DFT results

SevenNet-0 (machine-learned potential) predicts that La6GePb2 in Amm2 (remark: doubtful) has a formation energy of -0.60 eV/atom. PBEsol gives YCuAlGa in Cmc21 a lowest optical phonon at the zone centre (negative if imaginary) of 94.66 cm⁻¹. HSE06 predicts that monoclinic Ag3TiF7 in Cm has a theoretical band gap of 2.92 eV. r2SCAN gives tetragonal Zr4MoN4 in I4/m a volume of 12.8 Å³/atom. r2SCAN-L predicts that Pb4SnSTe4 in R-3m has a hole mass (harmonic mean over directions) of 0.172 m_e. SevenNet-0 (machine-learned potential) gives CdIrF6 in R-3 (on the lattice of HgIrF6) an elastic constant C44 of 20.20 GPa, a Poisson's ratio (Hill average) of 0.164, a longitudinal speed of sound in a polycrystal of 2.157 km/s, a transverse speed of sound in a polycrystal of 1.367 km/s and an elastic Debye temperature of 180.6 K. MACE-MPA-0 (machine-learned potential) gives tetragonal NaLaHf2O6 in P4/mmm a shear modulus (Hill average) of 79.46 GPa, a Young's modulus (Hill average) of 206.8 GPa, an elastic constant C11 of 318.4 GPa, an elastic constant C12 of 79.98 GPa, an elastic constant C13 of 108.8 GPa and an elastic constant C33 of 331.5 GPa. OFR2 gives triclinic Sc2Al3SiGe in P-1 (P-1 order with 100% unlike pairs) (remark: doubtful: it includes the strain energy of another functional's geometry) an energy relative to the Cm order of 0.630 meV/atom.